α-quartz SiO2 (space group P3221), Zr on Si's site next to interstitial O, net spin 2 μB at charge +2 and 1 μB at charge +1 by DD-r2SCAN (remark: it has rearranged away from the named sites) -> (+2/+1) defect level above the top of the valence band 2.55 eV, (+2/+1) defect level below the bottom of the conduction band 8.03 eV